DFT (r2SCAN) run on Ba2ZnWO6 [Fm-3m] finished: temperature derivative of the valence band maximum energy at room temperature without thermal expansion = 0.31 meV/K, zero-point renormalization of the valence band maximum at fixed lattice parameters = 243 meV, electron–phonon renormalisation of the valence band maximum at room temperature with fixed lattice parameters = 288 meV